Computed values

| Crystal | Case | Functional | Remark | Packing density with the lowest energy per molecule (out of 3.23 and 4.84) [molecules/nm²] |
|---|---|---|---|---|
| pristine Cu2O(111) | ordered monolayer of the thiol C11H24S (R-SH → RS* + H*, R = undecyl, H* on a surface anion) | rev-vdW-DF2 | this kind of calculation missed its lab check; a non-stoichiometric surface may be more stable; at one density or more, the molecules pull a cation off the surface, and may etch it; at one density or more, includes a rearrangement of the surface | 3.23 |